Simulation summary

Formula & Space group & System & Theory & Remark & Stretching constant k(H–Si) for the nearest Si among atoms neighboring H or its starting site [eV/Å²] & Spring constant for stretching between hydrogen and the 2nd closest silicon atom adjacent to it or to its initial position [eV/Å²] & Longitudinal spring constant between hydrogen and its 3rd nearest silicon atom among the neighbors of its relaxed and initial positions [eV/Å²] & Stretching constant k(H–N) for the nearest N among atoms neighboring H or its starting site [eV/Å²] & Spring constant for stretching between hydrogen and each of the 2nd through 3rd closest nitrogen atoms adjacent to it or to its initial position [eV/Å²] \\
\hline
beta-Si$_{3}$N$_{4}$ & #176 & hydrogen on the nitrogen site (H$_{N}$), threefold-axis N (2c) replaced by H, charge-neutral, relaxed away from the ideal substitutional position & r2SCAN & rough, as an atom is too loosely held to be harmonic & 19.6 & -0.1 & 0.6 & 2.2 & 1.9 \\